Simulation summary

With GFN1-xTB (tight binding), we obtain for Pb$_{4}$HgTe$_{5}$ (space group I4/mmm, #139) (biaxially strained by +2% in the (001) plane) a volume of 30.9 Å³/atom.

With r²SCAN+rVV10, we obtain for C$_{3}$H$_{3}$BrN$_{2}$S$_{3}$ (space group P2$_{1}$/m, #11) a hole mass (harmonic mean over directions) of 2.364 m_e.

With HSE06, we obtain for La$_{4}$PTe$_{3}$ (space group Cmmm, #65) a formation energy of -1.86 eV/atom.

With BLYP, we obtain for Pt$_{4}$Ni$_{3}$ (space group R3, #146) (ferromagnetically ordered) a density of states within about 0.4 eV of the Fermi level of 1.468 states/eV per atom, a spin polarisation near the Fermi level of -42.46 % and a largest spin moment on one atom of 0.756 μB.

With PBEsol, we obtain for Nb$_{4}$WCr$_{3}$N$_{4}$ (space group Amm2, #38) ([100] axis strained uniaxially by -0.5%) a computed band gap of 0.00 eV.

Calculations on BaPtSn (space group P2$_{1}$3, #198) with PBEsol yield a density of states within about 0.4 eV of the Fermi level of 0.332 states/eV per atom.

With rVV10, we obtain for C$_{10}$H$_{7}$I$_{2}$NO$_{3}$S (space group P-1, #2) a formation energy of -0.27 eV/atom.

With mBEEF, we obtain for CsRbCd2Bi2 (space group P4mm) a computed band gap of 0.00 eV.